## Y4MgAg3 (Pmmm)
r2SCAN meta-GGA results
formation energy per atom: -0.26 eV atom⁻¹

## LaInO3 (P21/m)
HSE06 hybrid DFT results
calculated min. direct gap: 4.21 eV
calculated band gap with SOC: 3.82 eV

## La2Mg16Bi (R3m)
r2SCAN meta-GGA results
mean Bader atomic volume of lanthanum: 30.5 Å3
mean Bader atomic volume of magnesium: 15.6 Å3
mean Bader atomic volume of bismuth: 48.5 Å3

## PdCuAuIn (F-43m)
r2SCAN meta-GGA results
bare intraband plasma frequency ħω_p: 8.57 eV
lowest plasmon excitation energy: 11.29 eV
−ε′/ε″ (633 nm): 3.7
solar absorptance αs (opaque): 22 %
VLT (10 nm film): 56 %
absorptive part ε2 of the interband dielectric function averaged from 800 to 2500 nm: 3.0